An In atom (bonded to 5 O and 1 H; to 6 O without the defect; 1.96 Å from the defect) at an O vacancy holding one H (charge -1; as H on metal; the missing O was bonded to 3 In; nearest metals In at 2.0 Å, In at 2.2 Å, In at 2.3 Å, Ga at 3.2 Å and Zn at 3.6 Å) in InGaZnO4 in a low-density amorphous state at 4.75 g/cm³ was studied in r2SCAN (remark: not checked against measurements; a learned potential made the glass; it may ionize in a larger cell; metals trap two of the electrons, and in HSE06 such forms are almost never as stable as charge +1; without the cell's charged background, about 0.2 eV higher per unit of positive charge; with the core hole its sign may differ), where its initial-state ΔBE(In 1s) vs. the In mean in the defect-free film equals -0.39 eV and its initial-state In 1s core-level shift (CLS) from the same atom's binding energy in the pristine structure equals 0.20 eV.